Simulation summary

When CaNi3SiGe3O12 (R-3) is calculated with PET-OMat-S (machine-learned potential), the lowest Γ-point phonon frequency excluding acoustic modes (imaginary reported as negative) is 118.3 cm-1.